- fluorinated monoclinic HfO2(-111), with 18.3 F per nm², ligand transfer F* + NbCl5 → Cl* + NbFCl4, which hands Cl to a top Hf atom (originally bonded to 5 F and 3 O), 1.31 nm² cell: ωB97M-V//r2SCAN+rVV10 (remark: not checked against measurements; the product has a lower form; the starting site has a lower form; the surface is metastable, as it has a lower form) reaction energy (from the separated reactants to the separated products) 0.55 eV, desorption energy of the gaseous product 1.57 eV
- amorphous In-Ga-Zn oxide (In:Ga:Zn = 4:2:3), In atom (bonded to 6 O at 2.11 to 2.36 Å), defect-free, quenched sample 1: HSE06 on r2SCAN geometries (remark: such values missed their lab check, which had only other elements; a learned potential made the glass) quadrupole coupling C_Q of ¹¹⁵In -222 MHz
- surface-hydroxylated (0001) α-Al2O3 (areal density of bridging OH = 15.3 nm⁻²), C atom (bonded to 3 H and Al) of intact adsorbed AlMeCl2, θ = 0.73 nm⁻²: r2SCAN ΔSCF on r2SCAN+rVV10 geometries (remark: not checked against measurements) core-level C 1s binding-energy shift (relative to C bonded to 3 H and Al in gaseous AlMeCl2) -2.60 eV, initial-state part of the C 1s shift (relative to C bonded to 3 H and Al in gaseous AlMeCl2) -1.69 eV, final-state (screening) part of the C 1s shift (relative to C bonded to 3 H and Al in gaseous AlMeCl2) -0.91 eV
- the gas-phase dissociative electron attachment e⁻ + WSCl2 → WCl2 + S⁻: r2SCAN-D4//ωB97X-D3(BJ) (remark: not checked against measurements; a ground state's spin is unsure) thermochemical threshold energy at 0 K 3.61 eV
- free pair of neutral barium and lutetium atoms, lowest-energy electronic state found: scalar-relativistic r2SCAN highest occupied orbital energy (0.4 Å apart) -3.73 eV, highest occupied orbital energy (0.45 Å apart) -4.18 eV, highest occupied orbital energy (0.5 Å apart) -4.46 eV, highest occupied orbital energy (0.6 Å apart) -1.51 eV, highest occupied orbital energy (0.7 Å apart) -2.10 eV, highest occupied orbital energy (0.8 Å apart) -2.92 eV
- clean (110) surface of RuAl, surface Ru atom (bonded to 6 Al and 4 Ru, and to 2 C of the adsorbate; 0.2 Å above the adsorbate-free surface's top heavy atom; one of 2 alike) beside intact adsorbed Cr(CO)6, θ = 1.00 nm⁻²: PBEsol ΔSCF on r2SCAN+rVV10 geometries (remark: its lab check passed, but had no case like this; at best metastable, as a reacted form is lower) core-level Ru 3d5/2 binding-energy shift (relative to the substrate's own line) 0.51 eV
- neutral Zr–O bond hydrolysis in Zr(OH)3–OZr(OH)3 (ZrO2 cluster model) in water, pure-water hydrolysis, 3 explicit water molecules added: LC-ωPBE-D3(BJ)/SMD//B3LYP-D4 (remark: this method missed its lab check; includes the metal's uptake of water; the metal may hold too few waters; forms with a further bridge, which can be much lower, were left out) Gibbs energy of the reactant complex relative to the separated reactants (25 °C) -64.7 kJ/mol, Gibbs energy of the transition state relative to the separated reactants (Zr-O breaks, 25 °C) -10.5 kJ/mol, Gibbs energy of the product complex relative to the separated reactants (25 °C) -14.5 kJ/mol
- gaseous InClI⁺, singlet, cation of: chloroiodoindium: ωB97X-D3(BJ) zero-point energy 0.054 eV
- wurtzite-type Zn0.67Mg0.33O substituted with lithium on 8.33% of the cation sites and compensating oxygen vacancies on 4.17% of the oxygen sites, zero stress, single Zn28Mg16Li4O46 SQS, monodomain state: DFT (r2SCAN) (remark: not checked against measurements) elastic constant C11 177 GPa, elastic constant C12 101 GPa, elastic constant C13 89 GPa, elastic constant C33 163 GPa, elastic constant C44 40 GPa
- Al on the Si site at the (110) twin boundary in MnP-type NiSi, areal solute density 1/0.68 nm⁻²: RPBE (remark: not checked against measurements; the fracture surfaces are metastable) Rice-Wang change in the work of separation per solute atom (negative if embrittling) (solute left where the cleavage finds it) 0.38 eV
- Ti(CH3CH(CH3)O)2(NH2) adsorbed on N/Ti-terminated TiN(100): rev-vdW-DF2 shortest bond from adsorbate Ti to surface N 1.92 Å, shortest bond from adsorbate Ti to surface Ti 2.72 Å, shortest bond from adsorbate O to surface Ti 2.13 Å, shortest bond from adsorbate N to surface Ti 2.27 Å, C-C bond length within the adsorbate 1.52 Å, longest Ti-O bond length within the adsorbate 1.93 Å
- elementary step Ta(CH3)3Cl2(ads) + H(ads) → Ta(CH3)2Cl2(ads) + CH4(ads) on the Si-terminated (10-12) surface of TaSi2: rev-vdW-DF2 (remark: this method puts whole depositions too far uphill; the surface itself rearranges) reaction energy (each species adsorbed separately) -0.67 eV
- amorphous In-Ga-Zn oxide (In:Ga:Zn = 2:1:1), O atom (bonded to 1 In, 1 Ga and 2 Zn; 2.81 Å from the defect) at interstitial H (charge -1; as a hydroxyl; nearest metals In at 2.6 Å, Zn at 2.6 Å, In at 2.6 Å, In at 2.6 Å and Zn at 2.7 Å): LAK on r2SCAN geometries (remark: such values missed their lab check; a learned potential made the glass; it may ionize in a larger cell; metals trap two of the electrons, and in HSE06 such forms are almost never as stable as charge +1) quadrupole coupling C_Q of ¹⁷O 1.93 MHz
- Ta_Mo defect in freestanding single-layer 2H-MoS2 at +2% biaxial strain: hybrid DFT (HSE06) (remark: a lower bound, as the guest's own compounds aren't counted; not checked against measurements) formation energy when neutral (Mo-rich, with Ta from bcc Ta) -0.63 eV, formation energy when neutral (S-rich, with Ta from bcc Ta) -3.51 eV
- one Ni atom on free-standing monolayer 1H-MoS2 with a 21.8° tilt boundary of pentagons and heptagons, with S-S bonds: r2SCAN+rVV10 (remark: this method missed its lab check) binding energy (at its deepest site, against the free atom, positive if bound) 5.74 eV, energy relative to the free atom (at the transition state for passing through) -4.30 eV, energy relative to bulk Ni (at its deepest site) -0.89 eV, energy relative to bulk Ni (at the transition state for passing through) 0.55 eV, energy relative to an adatom on the pristine sheet (at its deepest site) -2.46 eV, energy relative to an adatom on the pristine sheet (at the transition state for passing through) -1.02 eV
- Ru(0001), with a quarter layer of O in hcp hollows (2×2), surface O atom (bonded to 2 Ru, and to C of the adsorbate; 0.5 Å above the adsorbate-free surface's top heavy atom) beside intact adsorbed hexafluorobutadiene, coverage 0.99 per nm²: r2SCAN+rVV10 (remark: at best metastable, as a reacted form is lower; a bond of the surface opens) shortest bond length O-Ru 2.19 Å, longest bond length O-Ru 2.20 Å, bond length O-C (to the adsorbate) 1.35 Å